DFT results

PET-OMat-S (machine-learned potential) gives Ca2Ag3 in Immm a shear modulus (Hill average) of 14.50 GPa, a Young's modulus (Hill average) of 39.19 GPa, a Poisson's ratio (Hill average) of 0.351, a longitudinal speed of sound in a polycrystal of 3.429 km/s, a transverse speed of sound in a polycrystal of 1.641 km/s and an elastic Debye temperature of 188.1 K.
PBEsol gives hexagonal Ti₃N (titanium nitride) in P6₃22 a shear modulus (Hill average) of 76.12 GPa, a Young's modulus (Hill average) of 198.6 GPa, an elastic constant C11 of 264.7 GPa, an elastic constant C12 of 134.7 GPa, an elastic constant C13 of 102.3 GPa and an elastic constant C33 of 317.9 GPa.